First-principles data

NbAl3 in I4/mmm, H migration by the interstitial mechanism by PBEsol on rescaled r2SCAN geometries (remark: not checked against measurements) => Em (3D diffusion, without ZPE) 1.02 eV, activation energy for three-dimensional migration including r2SCAN zero-point energy 1.01 eV
Zr in P63/mmc, O_i migration by RPBE on rescaled r2SCAN geometries (remark: the same calculation in r2SCAN missed its lab check on diffusivities) => Em (3D diffusion, without ZPE) 1.73 eV, activation energy for three-dimensional migration including r2SCAN zero-point energy 1.72 eV
TiSi2 in Fddd, C migration by the interstitial mechanism by RPBE on rescaled r2SCAN geometries (remark: not checked against measurements; the barrier for three-dimensional diffusion is at rougher settings) => Em (3D diffusion, without ZPE) 0.95 eV, activation energy for three-dimensional migration including r2SCAN zero-point energy 0.94 eV
Ti in P63/mmc, C migration by the interstitial mechanism by RPBE on rescaled r2SCAN geometries (remark: the same calculation in r2SCAN missed its lab check on diffusivities) => Em (3D diffusion, without ZPE) 2.02 eV, activation energy for three-dimensional migration including r2SCAN zero-point energy 1.99 eV
Mo3Si in Pm-3n, H migration by the interstitial mechanism by PBEsol on rescaled r2SCAN geometries (remark: not checked against measurements) => Em (3D diffusion, without ZPE) 0.33 eV, activation energy for three-dimensional migration including r2SCAN zero-point energy 0.25 eV
Mo3Al in Pm-3n, O_i migration by RPBE on rescaled r2SCAN geometries (remark: not checked against measurements) => Em (3D diffusion, without ZPE) 0.40 eV, activation energy for three-dimensional migration including r2SCAN zero-point energy 0.37 eV
Al3Sc in Pm-3m, H migration by the interstitial mechanism by PBEsol on rescaled r2SCAN geometries (remark: not checked against measurements) => Em (3D diffusion, without ZPE) 0.21 eV, activation energy for three-dimensional migration including r2SCAN zero-point energy 0.20 eV
ZrN in Fm-3m, C_i migration, stable configuration: substitutional C on the N sublattice plus the ejected N atom by r2SCAN+rVV10 on rescaled r2SCAN geometries (remark: not checked against measurements) => Em (3D diffusion, without ZPE) 2.21 eV, activation energy for three-dimensional migration including r2SCAN zero-point energy 2.19 eV